DFT results

OFR2 gives Mn3Si [Pm-3n, no. 223] (at 4 GPa) a magnetic moment of 0.53 μ_B/atom. HSE12 gives Pb3Cd2ZnV [C2/m, no. 12] (remark: not the ground state) a magnetic moment of 0.46 μ_B/atom.